{"formula": "GaRuO4", "sg": "P21/c, no. 14", "xc": "r²SCAN", "free path beyond which half of the heat is carried at 300 K by the Boltzmann equation in r2SCAN [nm]": 55.0, "share of the heat-carrying phonons' scattering that is by four-phonon collisions at 300 K by the Boltzmann equation in r2SCAN [%]": 4.0, "ratio of the lattice thermal conductivity to the linear expansion at 300 K in r2SCAN [MW/m]": 3.23}
{"formula": "Li2Ta2TeO9", "sg": "R3c, no. 161", "xc": "HSE", "formation energy [eV/atom]": -2.2}
{"formula": "IrSiS", "sg": "P21/c, no. 14", "xc": "r2SCAN+rVV10", "density [g/cm³]": 8.83, "energy above competing phases [meV/atom]": -35, "cohesive energy [eV/atom]": 5.89}
{"formula": "LiWN2", "sg": "P63/mmc", "xc": "r2SCAN+rVV10", "net magnetic moment [μB/atom]": 0.1}
{"formula": "Cs3LiHfO4(001) slab", "sg": "P21/m, no. 11", "xc": "r²SCAN", "surface energy [J/m2]": 0.1}
{"formula": "Na3TaSeS3", "sg": "R3c, no. 161", "xc": "r²SCAN", "electronic permittivity": 4.51}
{"formula": "HfTiN", "sg": "Cmmm", "case": "(130) surface", "xc": "r²SCAN", "surface energy [J/m2]": 2.3}
{"formula": "copper titanate (CuTiO3)", "sg": "P-1, no. 2", "xc": "HSEsol", "largest atomic moment [μB]": 0.74, "magnetisation [T]": 0.00, "lead of parallel spins over the best other order [meV per magnetic atom]": -4}
{"formula": "tin monoxide (SnO)", "sg": "Pmn21, no. 31", "xc": "ensemble Monte Carlo (on r2SCAN's valleys corrected by HSE06)", "remark": "with couplings borrowed from higher states", "fall of the electrons' velocity between the field of its maximum and twice that field [%]": 17, "maximum drift velocity of electrons [10⁷ cm/s]": 1.68, "field at which electrons reach 90% of their maximum velocity [kV/cm]": 91, "electron mobility along the field by Monte Carlo [cm²/(V s)]": 360, "mean energy of electrons at 300 kV/cm [eV]": 0.290, "mean velocity of electrons over their first 50 nm at 300 kV/cm [10⁷ cm/s]": 1.57}
{"formula": "CoBO3", "sg": "R-3c", "case": "temperature: 300", "xc": "r²SCAN", "lattice thermal conductivity along c at 300 K by the Boltzmann equation in r2SCAN [W/(m K)]": 64.54}
{"formula": "LiAsTe2", "sg": "R-3, no. 148", "xc": "r²SCAN", "formation energy [eV/atom]": -0.4}
{"formula": "ScSbTe2I2", "sg": "C2/m", "case": "(20-1) surface", "xc": "r2SCAN+D4", "surface energy [J/m2]": 0.1}